Task: estimate the HSE06 on r2SCAN geometries result for an In atom (neighbours O at 2.04, 2.15, 2.17, 2.31 and 2.34 Å; nearest metal Ga at 3.39 Å; 1.57 Å from the defect) at an O vacancy (charge +2; the missing O was bonded to 2 In and 1 Ga; nearest metals In at 1.6 Å, Ga at 2.6 Å, In at 2.6 Å, Ga at 3.1 Å and Ga at 3.6 Å) in amorphous oxide of In and Ga in the atomic ratio 1:2 (remark: such values missed their lab check, which had only other elements; a learned potential made the glass; includes a lasting rearrangement of the glass).
Answer: ¹¹⁵In C_Q 257 MHz and asymmetry parameter of the nuclear quadrupole interaction 0.13

Q: What does HSE06 on r2SCAN geometries give for an In atom (neighbours O at 2.02, 2.07, 2.09 and 2.13 Å; nearest metal In at 3.20 Å; 3.0 Å from the defect) at interstitial H (charge +1; as a hydroxyl; nearest metals Zn at 2.4 Å, In at 2.7 Å, In at 2.8 Å, In at 3.0 Å and In at 3.5 Å) in amorphous oxide of In and Zn in the atomic ratio 5:1 (remark: such values missed their lab check, which had only other elements; a learned potential made the glass)?
A: The ¹¹⁵In C_Q is 235 MHz and the asymmetry parameter of the nuclear quadrupole interaction is 0.78.

Q: What does LAK on r2SCAN geometries give for an In atom (bonded to 6 O; 2.70 Å from the defect) at interstitial H (charge -1; as a hydroxyl; nearest metals Zn at 2.4 Å, Zn at 2.4 Å, In at 2.6 Å, In at 2.7 Å and Zn at 2.7 Å) in amorphous In-Zn oxide (In:Zn = 1:2) (remark: such values missed their lab check, which had only other elements; a learned potential made the glass; it may ionize in a larger cell; metals trap two of the electrons, and in HSE06 such forms are almost never as stable as charge +1; includes a lasting rearrangement of the glass)?
A: The ¹¹⁵In C_Q is 206 MHz.

Task: estimate the r2SCAN result for an In atom (bonded to 6 O; 3.80 Å from the defect) at interstitial H (charge -1; as H on metal; nearest metals Zn at 1.6 Å, In at 1.9 Å, Zn at 2.2 Å, In at 3.2 Å and In at 3.2 Å) in amorphous oxide of In and Zn in the atomic ratio 1:1 (remark: such values missed their lab check, which had only other elements; a learned potential made the glass; usually not the lowest form at this charge).
Answer: ¹¹⁵In C_Q -71 MHz and asymmetry parameter of the nuclear quadrupole interaction 0.75

Task: estimate the r2SCAN result for an In atom (bonded to 5 O; to 6 O without the defect; 2.49 Å from the defect) at an O vacancy (charge 0; the missing O was bonded to 1 In and 2 Ga; nearest metals Ga at 1.6 Å, Ga at 1.8 Å, In at 2.5 Å, Ga at 3.0 Å and Zn at 3.2 Å) in amorphous In-Ga-Zn oxide (In:Ga:Zn = 1:3:2) (remark: such values missed their lab check, which had only other elements; a learned potential made the glass).
Answer: ¹¹⁵In C_Q -371 MHz and asymmetry parameter of the nuclear quadrupole interaction 0.52

Task: estimate the r2SCAN result for an In atom (bonded to 5 O; 2.84 Å from the defect) at an O vacancy with one H 4.0 Å away (charge -1; as H on metal; the missing O was bonded to 2 In and 2 Zn; the metals nearest to the vacant site are In at 1.3 Å, In at 1.7 Å, In at 2.8 Å, Zn at 3.8 Å and Ga at 3.8 Å) in amorphous In-Ga-Zn oxide (In:Ga:Zn = 3:1:2) (remark: such values missed their lab check, which had only other elements; a learned potential made the glass; metals trap two of the electrons, and in HSE06 such forms are almost never as stable as charge +1).
Answer: ¹¹⁵In C_Q 436 MHz and asymmetry parameter of the nuclear quadrupole interaction 0.32

Q: What does LAK on r2SCAN geometries give for an In atom (bonded to 5 O and 1 H; to 6 O without the defect; 1.97 Å from the defect) at an O vacancy holding one H (charge +1; as H on metal; the missing O was bonded to 2 In and 1 Ga; nearest metals In at 1.9 Å, In at 2.1 Å, Ga at 2.7 Å, Ga at 3.1 Å and Ga at 3.4 Å) in amorphous In-Ga-Zn oxide (In:Ga:Zn = 3:2:1) (remark: such values missed their lab check, which had only other elements; a learned potential made the glass)?
A: The ¹¹⁵In C_Q is 130 MHz.

Task: estimate the r2SCAN result for an In atom (bonded to 5 O; 3.61 Å from the defect) at an O vacancy with one H 3.9 Å away (charge +1; as H on metal; the missing O was bonded to 1 In and 3 Zn; the metals nearest to the vacant site are Zn at 2.0 Å, Zn at 2.1 Å, Zn at 2.4 Å, In at 2.5 Å and In at 3.0 Å) in amorphous InGaZnO_x (In/Ga/Zn molar ratio 3/1/1) (remark: such values missed their lab check, which had only other elements; a learned potential made the glass).
Answer: ¹¹⁵In C_Q 237 MHz and asymmetry parameter of the nuclear quadrupole interaction 0.85

Q: What does r2SCAN give for an In atom (bonded to 5 O at 2.07 to 2.20 Å) in amorphous form of In2O3 (defect-free, melt-quenched sample 7) (remark: such values missed their lab check, which had only other elements; a learned potential made the glass)?
A: The ¹¹⁵In C_Q is 78 MHz and the asymmetry parameter of the nuclear quadrupole interaction is 0.54.

Task: estimate the r2SCAN result for an In atom (bonded to 5 O; 3.16 Å from the defect) at interstitial H (charge +1; as a hydroxyl; nearest metals Zn at 2.5 Å, Zn at 2.5 Å, Ga at 2.5 Å, In at 2.7 Å and In at 3.2 Å) in amorphous InGaZnO_x (In/Ga/Zn molar ratio 2/1/2) (remark: such values missed their lab check, which had only other elements; a learned potential made the glass).
Answer: ¹¹⁵In C_Q -259 MHz and asymmetry parameter of the nuclear quadrupole interaction 0.85

Q: What does HSE06 on r2SCAN geometries give for an In atom (with a share of the trapped electrons; neighbours O at 2.14, 2.18, 2.21 and 2.33 Å; nearest metal In at 2.94 Å; 1.91 Å from the defect) at an O vacancy (charge 0; the missing O was bonded to 2 In and 1 Zn; nearest metals In at 1.5 Å, In at 1.9 Å, Zn at 2.1 Å, Zn at 3.6 Å and In at 3.6 Å) in amorphous oxide of In and Zn in the atomic ratio 2:1 (remark: such values missed their lab check, which had only other elements; a learned potential made the glass; includes a lasting rearrangement of the glass)?
A: The ¹¹⁵In C_Q is -288 MHz and the asymmetry parameter of the nuclear quadrupole interaction is 0.18.

Task: estimate the HSE06 on r2SCAN geometries result for an In atom (bonded to 6 O at 2.12 to 2.41 Å) in amorphous In-Ga-Zn oxide (In:Ga:Zn = 4:1:1) (defect-free, quenched sample 7) (remark: such values missed their lab check, which had only other elements; a learned potential made the glass).
Answer: ¹¹⁵In C_Q 144 MHz

Q: What does LAK on r2SCAN geometries give for an In atom (with a share of the trapped electrons; neighbours O at 2.10, 2.20 and 2.21 Å; nearest metal In at 2.86 Å; 1.7 Å from the defect) at an O vacancy with one H 3.1 Å away (charge -1; as H on metal; the missing O was bonded to 1 In, 1 Ga and 2 Zn; the metals nearest to the vacant site are In at 1.7 Å, In at 2.1 Å, Zn at 2.2 Å, Ga at 2.7 Å and Zn at 3.2 Å) in amorphous In-Ga-Zn oxide (In:Ga:Zn = 1:1:2) (remark: such values missed their lab check, which had only other elements; a learned potential made the glass; metals trap two of the electrons, and in HSE06 such forms are almost never as stable as charge +1; includes a lasting rearrangement of the glass)?
A: The ¹¹⁵In C_Q is -258 MHz and the asymmetry parameter of the nuclear quadrupole interaction is 0.46.

Q: What does HSE06 on r2SCAN geometries give for an In atom (bonded to 5 O; 2.61 Å from the defect) at interstitial H (charge -1; as a hydroxyl; nearest metals In at 2.6 Å, In at 2.6 Å, In at 2.7 Å, In at 2.8 Å and In at 3.1 Å) in amorphous InGaZnO_x (In/Ga/Zn molar ratio 10/1/1) (remark: such values missed their lab check, which had only other elements; a learned potential made the glass; it may ionize in a larger cell; metals trap two of the electrons, and in HSE06 such forms are almost never as stable as charge +1)?
A: The ¹¹⁵In C_Q is -206 MHz.

Q: What does HSE06 on r2SCAN geometries give for an In atom (with a share of the trapped electrons; neighbours O at 2.10, 2.14 and 2.30 Å; nearest metal Zn at 2.93 Å; 1.77 Å from the defect) at an O vacancy (charge 0; the missing O was bonded to 1 In and 3 Zn; nearest metals In at 1.8 Å, Zn at 1.9 Å, Zn at 2.1 Å, Zn at 2.7 Å and Zn at 3.7 Å) in amorphous InGaZnO_x (In/Ga/Zn molar ratio 5/1/6) (remark: such values missed their lab check, which had only other elements; a learned potential made the glass; the sign means little, as η is near 1)?
A: The ¹¹⁵In C_Q is -326 MHz and the asymmetry parameter of the nuclear quadrupole interaction is 0.91.

Q: What does HSE06 on r2SCAN geometries give for an In atom (bonded to 6 O; to 7 O without the defect; 2.39 Å from the defect) at interstitial H (charge +1; as a hydroxyl; nearest metals Zn at 2.3 Å, In at 2.4 Å, Ga at 2.6 Å, In at 2.6 Å and Ga at 2.8 Å) in amorphous InGaZnO_x (In/Ga/Zn molar ratio 1/2/1) (remark: such values missed their lab check, which had only other elements; a learned potential made the glass)?
A: The ¹¹⁵In C_Q is -120 MHz.

Task: estimate the HSE06 on r2SCAN geometries result for an In atom (with a share of the trapped electrons; neighbours O at 2.13, 2.20, 2.21, 2.25 and 2.33 Å; nearest metal In at 3.02 Å; 2.36 Å from the defect) at an O vacancy holding one H (charge -1; as H on metal; the missing O was bonded to 4 In; nearest metals In at 1.7 Å, In at 2.3 Å, In at 2.4 Å, In at 2.7 Å and In at 3.2 Å) in amorphous oxide of In and Ga in the atomic ratio 3:1 (remark: such values missed their lab check, which had only other elements; a learned potential made the glass; it may ionize in a larger cell; metals trap two of the electrons, and in HSE06 such forms are almost never as stable as charge +1).
Answer: ¹¹⁵In C_Q 134 MHz and asymmetry parameter of the nuclear quadrupole interaction 0.61

Q: What does LAK on r2SCAN geometries give for an In atom (bonded to 5 O; 2.83 Å from the defect) at an O vacancy holding two H (charge 0; as two H on metals; the missing O was bonded to 2 In and 2 Zn; nearest metals Zn at 2.1 Å, Zn at 2.1 Å, In at 2.2 Å, In at 2.8 Å and Zn at 3.2 Å) in amorphous In-Zn oxide (In:Zn = 1:5) (remark: such values missed their lab check, which had only other elements; a learned potential made the glass)?
A: The ¹¹⁵In C_Q is 248 MHz.

Task: estimate the r2SCAN result for an In atom (bonded to 6 O and 1 H; to 7 O without the defect; 2.29 Å from the defect) at an O vacancy holding two H (charge 0; as two H on metals; the missing O was bonded to 1 In and 2 Ga; nearest metals Ga at 2.0 Å, Ga at 2.1 Å, In at 2.4 Å, In at 2.9 Å and Ga at 3.6 Å) in amorphous In-Ga oxide (In:Ga = 2:1) (remark: such values missed their lab check, which had only other elements; a learned potential made the glass).
Answer: ¹¹⁵In C_Q -189 MHz and asymmetry parameter of the nuclear quadrupole interaction 0.58

Task: estimate the LAK on r2SCAN geometries result for an In atom (bonded to 5 O; 3.92 Å from the defect) at an O vacancy (charge 0; the missing O was bonded to 1 In and 2 Ga; nearest metals Ga at 1.1 Å, Ga at 1.7 Å, In at 2.6 Å, In at 3.0 Å and Zn at 3.3 Å) in amorphous InGaZnO_x (In/Ga/Zn molar ratio 2/1/1) (remark: such values missed their lab check, which had only other elements; a learned potential made the glass).
Answer: ¹¹⁵In C_Q -76 MHz

Q: What does HSE06 on r2SCAN geometries give for an In atom (bonded to 6 O; 3.26 Å from the defect) at an O vacancy holding two H (charge 0; as two H on metals; the missing O was bonded to 4 In; nearest metals In at 2.2 Å, In at 2.3 Å, In at 2.4 Å, In at 2.8 Å and Zn at 3.0 Å) in amorphous In-Ga-Zn oxide (In:Ga:Zn = 2:1:3) (remark: such values missed their lab check, which had only other elements; a learned potential made the glass)?
A: The ¹¹⁵In C_Q is 296 MHz.

Task: estimate the HSE06 on r2SCAN geometries result for an In atom (bonded to 5 O and 1 H; to 6 O without the defect; 2.11 Å from the defect) at an O vacancy holding one H (charge -1; as H on metal; the missing O was bonded to 2 In, 1 Ga and 1 Zn; nearest metals Ga at 1.8 Å, In at 2.1 Å, In at 2.2 Å, Zn at 2.2 Å and In at 3.5 Å) in amorphous In-Ga-Zn oxide (In:Ga:Zn = 5:1:3) (remark: such values missed their lab check, which had only other elements; a learned potential made the glass; it may ionize in a larger cell; metals trap two of the electrons, and in HSE06 such forms are almost never as stable as charge +1).
Answer: ¹¹⁵In C_Q 78 MHz

Task: estimate the HSE06 on r2SCAN geometries result for an In atom (bonded to 6 O; 3.68 Å from the defect) at an O vacancy holding one H (charge +1; as H on metal; the missing O was bonded to 3 Ga; nearest metals Ga at 1.7 Å, Ga at 2.1 Å, Ga at 2.2 Å, Ga at 3.4 Å and Ga at 3.6 Å) in amorphous oxide of In and Ga in the atomic ratio 1:5 (remark: such values missed their lab check, which had only other elements; a learned potential made the glass; the structure isn't a minimum in HSE06).
Answer: ¹¹⁵In C_Q 94 MHz